Task: estimate the PBEsol result for ordered Mg0.25Hg0.75S (R3m) (+2% [1-100] uniaxial strain).
Answer: strain energy per atom 1.409 meV atom⁻¹ and uniaxial stress σ (positive in tension) 0.959 GPa

Task: estimate the PET-OMat-S (machine-learned potential) result for TiAlO3 (Pnma) (+4.5% biaxial strain in the (001) plane).
Answer: strain energy per atom 39.95 meV atom⁻¹ and half-trace of the in-plane stress tensor (compression negative) 13.94 GPa